Computed values

Task: estimate the optB88-vdW//rev-vdW-DF2 result for the reaction Ir(C2H4)2(acac)* → Ir(CH3C(O)CC(CH3)O)(C2H4)2* + H* on Ir(111) precovered with 2.5 acac per nm² (1.61 nm² cell, acac: acetylacetonate) (remark: the same calculation in rev-vdW-DF2 missed its lab check on clean surfaces' barriers; the barrier may be far too high, as the path may not begin at the reactant's lowest pose; any barrier to entering the layer is left out).
Answer: E<sub>TS</sub> relative to the gas-phase reactant 0.28 eV

Task: estimate the optB88-vdW//rev-vdW-DF2 result for the decomposition of *CH<sub>3</sub>OH to *CH<sub>3</sub> and *OH on CO-modified Mo(110) (CO coverage 7.1 nm⁻²) (1.12 nm² cell) (remark: the same calculation in rev-vdW-DF2 missed its lab check on clean surfaces' barriers; a lower path, on which other bonds change too, may exist; any barrier to entering the layer is left out).
Answer: E<sub>TS</sub> relative to the gas-phase reactant -0.08 eV

Q: What does RPBE//rev-vdW-DF2 give for the reaction Ru(acac)3* → Ru(CH3C(O)CHC(CH2)O)(acac)2* + H* on Ru(0001) precovered with 15.7 Zn per nm² (1.59 nm² cell, acac: acetylacetonate)?
A: The E<sub>TS</sub> relative to the gas-phase reactant is 3.38 eV.

Task: estimate the r²SCAN+rVV10//rev-vdW-DF2 result for splitting of chemisorbed HCl into chlorine and hydrogen adatoms on Rh(211) pre-covered by chlorine at 5.6 atoms/nm² (1.07 nm² cell) (remark: the same calculation in rev-vdW-DF2 missed its lab check on clean surfaces' barriers; any barrier to entering the layer is left out; the slab's lower magnetic state isn't used).
Answer: E<sub>TS</sub> relative to the gas-phase reactant -0.56 eV